First-principles data

Ba$_{2}$CuAgSb$_{2}$ (barium copper silver antimonide) (#187), uniaxial strain ∥ [11$\bar{2}$0]: +2% by WC => computed E$_{g}$ 0.00 eV